Calculated properties

According to PBEsol, Pt5ZrAs in P4/mmm has a computed band gap of 0.00 eV.

According to MACE-MPA-0 (machine-learned potential), Sc3Ru3Ge2Si in P-62m has a min. optical phonon freq. at Γ (imag. as negative) of 115.6 cm^-1.

At the r2SCAN level, Cs3La3Te2S4 in P1 shows a ΔHf of -2.01 eV atom⁻¹.

According to HSE06, AlHg3La in I4mm has a V/N of 24.2 Å³/atom.

At the PBEsol level, TaLaBa2O6 in R-3 shows a V/N of 15.9 Å³/atom.

According to SCAN+rVV10, Lu3MgO in Pm-3m (ε_biax = +2% in the (111) plane) has a density of states within about 0.2 eV of the Fermi energy of 0.506 states/eV per atom, a strain energy Es of 7.433 meV per atom and a direction-averaged in-plane stress σip (positive for tension) of 3.535 GPa.

According to r2SCAN, CdSnGeZnO4 in Pm (+3% shear strain between [010] and [001]) (remark: without LO-TO splitting) has an ω_max(Γ) of 617 cm^-1.

According to r2SCAN, Au4Ti in I4/m (uniaxially strained by +1.5% along [100]) (remark: without LO-TO splitting) has an ω_max(Γ) of 204 cm^-1.

According to PBEsol, KCl2F in P4/mmm (remark: without LO-TO splitting) has an ω_max(Γ) of 450 cm^-1.

At the CAM-B3LYP level, CdPb4STe4 in R-3m (at a pressure of 6 GPa) shows a computed band gap of 2.72 eV.

At the r2SCAN level, BiAlTe3 in P21/m shows a V/N of 38.1 Å³/atom.

At the HSE06 level, LaBaNaCl6 in P3 (constrained to the NaBaLaBr6 lattice) (remark: without LO-TO splitting) shows an ω_max(Γ) of 196 cm^-1.